{"formula": "CuAl3", "sg": "Pm-3n", "xc": "PET-OMAD-S (machine-learned potential)", "cell volume per atom [A^3/atom]": 15.0}
{"formula": "BAl6Sb6As", "sg": "R3m", "xc": "B3LYP", "cell volume per atom [A^3/atom]": 27.7}